According to r2SCAN with HSE06 band edges, a fluorine dopant on an oxygen site in tetragonal lanthanum silver oxysulfide [P4/nmm, No. 129] (remark: The perfect crystal gains by a distortion that a defect or a carrier set off in another calculation, so it is probably unstable at 0 K, and these numbers are for the undistorted form) has an E(+1/0) - E_VBM of 2.37 eV and an E_CBM - E(+1/0) of 0.01 eV.
According to r2SCAN+rVV10, ThTeSeI2 [C2/m] has an E above hull of 60 meV per atom, a cohesive energy (E_coh) of 4.14 eV per atom, a ρ_calc of 5.99 g cm⁻³ and a spin-orbit-corrected formation energy per atom of -1.242 eV per atom.
At the DFT (r2SCAN) level, the (001) surface of tetragonal WO3 [P4/ncc] (ending in half a plane of O over W, 4 O, W and 2 O, from the bulk band edges) shows an E_vac − E_VBM of 8.30 eV.
According to DFT (r2SCAN), tetragonal Se4Ti5(100) surface [I4/m, No. 87] (Se termination above Ti) has a surface formation energy of 0.70 J/m^2.
At the r2SCAN with HSE06 band edges level, Se vacancy in Ag2MgSiSe3S [Cm] (site 2a at 0.66 0 0.25, in the growth that favours it most) shows a defect formation energy E^f for a mid-gap Fermi level of 1.93 eV.
At the PBE0 level, the zirconium–hydrogen complex (Zr_Y–H_i) in cubic yttrium sesquioxide shows an E(+2/0) - E_VBM of 3.59 eV, an E(0/−1) - E_VBM of 5.67 eV and an E(−1/−2) - E_VBM of 5.90 eV.
At the r2SCAN with HSE06 band edges level, the nitrogen vacancy in cubic ordered Ga0.75Al0.25N [P-43m, No. 215] (growth conditions most conducive to defect formation) shows a defect formation energy E^f for a mid-gap Fermi level of 1.95 eV.
According to r2SCAN+U, 2H delafossite silver cobaltite has a formation enthalpy of -0.94 eV per atom.
At the r2SCAN with HSE06 band edges level, the silicon vacancy in orthorhombic LiN3Si2 [Cmc21, No. 36] (growth conditions most conducive to defect formation) shows a defect formation energy at the valence band maximum (q = +1) of 6.77 eV, a defect formation energy at the valence band maximum (q = -3) of 14.80 eV and a defect formation energy at the valence band maximum (q = -4) of 18.88 eV.
At the r2SCAN with HSE06 band edges level, a selenium dopant on a sulfur site in tetragonal BiGa2S4 [P4/nnc, No. 126] (growth conditions most conducive to defect formation) (remark: further charges may be stable) shows a defect formation energy E^f for a mid-gap Fermi level of 0.03 eV.
According to r2SCAN with HSE06 band edges, the germanium vacancy in orthorhombic strontium orthogermanate [Fddd, No. 70] (remark: further charges may be stable) has an emission linewidth at 300 K for electron capture by the +1 charge state of 0.79 eV.
At the DFT (r2SCAN) level, the (001) surface of Cu2Al2Se3S [C2] (ending in Se over Al, from the bulk band edges) shows an E_vac − E_VBM of 5.43 eV.
At the DFT (r2SCAN) level, tetragonal Eu5HSn3(102) surface [I4/mcm, No. 140] (Eu termination above Sn) shows an electron work function of 2.95 eV.
At the r2SCAN+rVV10 with HSE06 band edges level, a silver dopant on a mercury site in cinnabar (mercury(II) sulfide) (growth conditions most conducive to defect formation) shows a defect formation energy at the valence band maximum (q = +3) of 0.31 eV, a defect formation energy at the valence band maximum (q = +2) of 0.62 eV, a defect formation energy at the valence band maximum (q = 0) of 0.72 eV and a defect formation energy at the valence band maximum (q = -1) of 1.48 eV.
At the hybrid DFT (HSE06) level, As on Si's site next to P on Ge's site in zinc-blende SiGe [F-43m] (an ordered alloy) (remark: As_Si–P_Ge(+2) can rearrange into a lower defect; As_Si–P_Ge can rearrange into a lower defect) shows a total magnetisation (charge state +2) of 0 μB.
According to DFT (r2SCAN), the nitrogen–silicon complex (N_O–Si_Al) in α-aluminum(III) oxide (remark: N_O–Si_Al(+4) may not be converged) has an association energy (N_O^+3 + Si_Al^+1 -> (N_O-Si_Al)^+4, positive = bound) of -1.03 eV.